DFT results

When Cu3TaSe3S in R3m is calculated with DFT (r2SCAN), the Cu 3d PDOS per atom integrated over occupied states is 9.7, the occupied Cu 3d band center relative to the valence band maximum is -2.17 eV, the Ta 5d PDOS per atom integrated over occupied states is 4.0, the Se 4p PDOS per atom integrated over occupied states is 4.6, the occupied Se 4p band center relative to the valence band maximum is -3.27 eV and the S 3p PDOS per atom integrated over occupied states is 4.6.

We ran DFT (r2SCAN) on Ba3Sr2Au3 in Cm and found that its computed band gap including spin-orbit coupling is 0.00 eV.

We ran DFT (r2SCAN) on Ta3RuN in Cmcm (remark: elastically unstable) and found that its density is 15.1 g cm⁻³.

When Mg2In3Sn in Fmmm is calculated with DFT (r2SCAN), the formation enthalpy is -0.09 eV atom⁻¹.

We ran DFT (r2SCAN) on YV2Fe10 in Immm and found that its average QTAIM atomic volume of Y is 14.3 Å^3, its average QTAIM atomic volume of V is 11.8 Å^3 and its average QTAIM atomic volume of Fe is 13.7 Å^3.

We ran r2SCAN shifted to the HSE06 gap on Ba5Zr2N6 in P-1 and found that its refractive index at 589 nm at 48° to the c axis is 2.63, its principal refractive index at 589 nm (14° from b) is 2.66 and its refractive index for 589 nm light polarised at an angle of 36° to the a-axis is 2.74.

We ran r2SCAN+rVV10 on ZrTe2 in P63mc and found that its DOS(EF) is 0.22 per eV per atom.

When AgAsSe2 in P3m1 is calculated with r2SCAN+rVV10, the Ag 4d PDOS per atom integrated over occupied states is 9.8, the occupied Ag 4d band center relative to the valence band maximum is -3.78 eV, the As 4s PDOS per atom integrated over occupied states is 1.8, the occupied As 4s band center relative to the valence band maximum is -11.24 eV, the As 4p PDOS per atom integrated over occupied states is 2.9 and the Se 4p PDOS per atom integrated over occupied states is 4.5.